Computed values

r2SCAN gives nickel palladium silicide (Ni₃PdSi₄) (P2₁/m) a theoretical density of 6.48 g/cc, a decomposition energy ΔE_d (compound minus competing phases) of 31 meV per atom, a cohesion energy of 5.04 eV/atom and a DOS at the Fermi level of 0.27 per eV per atom.
r2SCAN predicts that NaIrIn5 (P4/mmm) has a theoretical density of 8.18 g/cc, a decomposition energy ΔE_d (compound minus competing phases) of 25 meV per atom, a cohesion energy of 3.12 eV/atom and a DOS at the Fermi level of 0.35 per eV per atom.
r2SCAN gives BaSbO₂Cl (Cmcm) a theoretical density of 5.15 g/cc, a decomposition energy ΔE_d (compound minus competing phases) of -49 meV per atom and a cohesion energy of 4.64 eV/atom.
r2SCAN gives GaV4S8 (F-43m) a theoretical density of 3.85 g/cc, a decomposition energy ΔE_d (compound minus competing phases) of -19 meV per atom, a cohesion energy of 4.61 eV/atom and a DOS at the Fermi level of 0.21 per eV per atom.
vdW-DF3-opt2 predicts that the Zr-Bi compound ZrBi (Cmcm) has a theoretical density of 9.97 g/cc, a decomposition energy ΔE_d (compound minus competing phases) of 5 meV per atom and a DOS at the Fermi level of 0.66 per eV per atom.
r2SCAN gives Fe4AlSi3 (P4/mmm) a theoretical density of 6.71 g/cc, a decomposition energy ΔE_d (compound minus competing phases) of 1 meV per atom, a cohesion energy of 4.83 eV/atom and a DOS at the Fermi level of 0.28 per eV per atom.
r2SCAN gives silver orthoborate (R3̄c) a theoretical density of 6.66 g/cc, a decomposition energy ΔE_d (compound minus competing phases) of -4 meV per atom and a cohesion energy of 4.34 eV/atom.
r2SCAN predicts that samarium disilicate (P2₁/c) has a theoretical density of 5.89 g/cc and a decomposition energy ΔE_d (compound minus competing phases) of -24 meV per atom. Measurements on it find a density of 5.2 g/cm³ (monoclinic).
r2SCAN gives plutonium vanadium silicide (PuVSi₃) (P6₃/mmc) a theoretical density of 7.61 g/cc, a decomposition energy ΔE_d (compound minus competing phases) of 10 meV per atom, a cohesion energy of 4.96 eV/atom and a DOS at the Fermi level of 0.36 per eV per atom.
r²SCAN+rVV10 gives La4SiO2 (Cmcm) a theoretical density of 6.51 g/cc, a decomposition energy ΔE_d (compound minus competing phases) of 57 meV per atom, a cohesion energy of 5.90 eV/atom and a DOS at the Fermi level of 0.43 per eV per atom.
r2SCAN gives thallium yttrium telluride (TlY₅Te₄) (I4/m) a theoretical density of 6.50 g/cc, a decomposition energy ΔE_d (compound minus competing phases) of -7 meV per atom, a cohesion energy of 4.56 eV/atom and a DOS at the Fermi level of 0.38 per eV per atom.
r2SCAN predicts that La₈Ge₅Se (I4̄) has a theoretical density of 6.33 g/cc, a decomposition energy ΔE_d (compound minus competing phases) of 27 meV per atom, a cohesion energy of 4.93 eV/atom and a DOS at the Fermi level of 1.03 per eV per atom.
r2SCAN predicts that the Tb-Co-Tl compound Tb₂Co₂Tl (Cmmm) has a theoretical density of 10.03 g/cc, a decomposition energy ΔE_d (compound minus competing phases) of 13 meV per atom and a DOS at the Fermi level of 0.57 per eV per atom.
r2SCAN predicts that samarium gold germanide (SmAuGe) (P6₃mc) has a theoretical density of 10.63 g/cc, a decomposition energy ΔE_d (compound minus competing phases) of -105 meV per atom and a DOS at the Fermi level of 0.20 per eV per atom.
r²SCAN+rVV10 gives indium aluminum arsenide (In₂AlAs₃) (I4̄m2) a theoretical density of 5.09 g/cc, a decomposition energy ΔE_d (compound minus competing phases) of 13 meV per atom and a cohesion energy of 3.47 eV/atom.
r2SCAN gives iridium silicide (Ir₂Si) (Pnma) a theoretical density of 16.98 g/cc, a decomposition energy ΔE_d (compound minus competing phases) of 75 meV per atom, a cohesion energy of 6.80 eV/atom and a DOS at the Fermi level of 0.45 per eV per atom. When it is measured, the density is 17.066 g/cm³ (X-ray).
r2SCAN gives thulium tantalum germanide (Tm₂Ta₃Ge₄) (P2₁/c) a theoretical density of 11.88 g/cc, a decomposition energy ΔE_d (compound minus competing phases) of -68 meV per atom and a DOS at the Fermi level of 0.39 per eV per atom.
r2SCAN gives Sr3Ni6Si2P4 (Immm) a theoretical density of 5.31 g/cc, a decomposition energy ΔE_d (compound minus competing phases) of 63 meV per atom, a cohesion energy of 4.53 eV/atom and a DOS at the Fermi level of 0.55 per eV per atom.
rev-vdW-DF2 gives Bi2Ge2S5 (P-3m1) a theoretical density of 5.70 g/cc and a decomposition energy ΔE_d (compound minus competing phases) of 40 meV per atom.
r²SCAN+rVV10 predicts that platinum indium germanide (PtInGe) (F4̄3m) has a theoretical density of 10.64 g/cc, a decomposition energy ΔE_d (compound minus competing phases) of 58 meV per atom, a cohesion energy of 4.66 eV/atom and a DOS at the Fermi level of 0.32 per eV per atom.
r2SCAN gives rhodium tin sulfide (RhSnS) (P2₁/c) a theoretical density of 7.48 g/cc, a decomposition energy ΔE_d (compound minus competing phases) of -5 meV per atom and a cohesion energy of 4.46 eV/atom.
r2SCAN predicts that the Ba-Pt-Al compound Ba₂PtAl (R3m) has a theoretical density of 5.40 g/cc, a decomposition energy ΔE_d (compound minus competing phases) of 56 meV per atom, a cohesion energy of 4.00 eV/atom and a DOS at the Fermi level of 0.89 per eV per atom.
r2SCAN gives CeHf7O16 (P1) a theoretical density of 9.92 g/cc, a decomposition energy ΔE_d (compound minus competing phases) of 44 meV per atom and a cohesion energy of 7.66 eV/atom.
r2SCAN predicts that ordered Ga₀.₈₇₅Al₀.₁₂₅As (F4̄3m) has a theoretical density of 5.08 g/cc, a decomposition energy ΔE_d (compound minus competing phases) of 1 meV per atom and a cohesion energy of 3.38 eV/atom.